Computed values

| crystal | symmetry | method | result | observed |
|---|---|---|---|---|
| MnNi₂GeO₆ | P1̄ | r2SCAN+U | calculated direct band gap 1.11 eV | - |
| V₆MgO₁₅ | Cm | r²SCAN | mean atomic volume 12.1 Å³ per atom | - |
| CuGe₁₂Si₁₆P₃ | P1 | r²SCAN | G-modulus 62 GPa; Young's modulus 149 GPa | - |
| CdBi₂S₄ | C2/m | r2SCAN+rVV10 | ΔEf -0.55 eV atom⁻¹ | - |
| schafarzikite-type CoAs₂O₄ | - | r2SCAN+U | G-modulus 27 GPa; Young's modulus 71 GPa | - |
| ReWN₂ | P6₃/mmc | r²SCAN | compression modulus 385 GPa | - |
| yttrium orthochromite (YCrO₃) | R3c | r2SCAN+U | mean atomic volume 11.1 Å³ per atom | - |
| Au₃Pd₄V₂(001) | Immm | r²SCAN | surface energy σ 1.01 J m⁻² | - |
| AlVNbTi | F4̄3m | r²SCAN | calculated density 5.59 g/cm³; formation energy with respect to competing phases 34 meV/atom; cohesive energy (E_coh) 5.13 eV atom⁻¹; Fermi-level density of states 0.33 per eV per atom | AlVNbTi (bcc, Im-3m): density 5.59 g/cm³ |
| Mn₂MgN₂ | P4₂/nmc | r²SCAN | net magnetization 0.00 Bohr magnetons per atom | - |
| Sm2ScCoNiSi3 | Cmc21 | r²SCAN | ΔEf -0.76 eV atom⁻¹ | - |
| Zn₂Pt₂Mn₄C(112) | P4/mmm | r²SCAN | surface energy σ 1.65 J m⁻² | - |